Mg4ZnHgAs4 (space group P3m1), 1 + 1 superlattice / LDA / reflectance at 589 nm 45.40 % / refractive index at 589 nm 4.510 / extinction coefficient at 589 nm 1.638 / refractive index at 193 nm 0.869 / extinction coefficient at 193 nm 2.341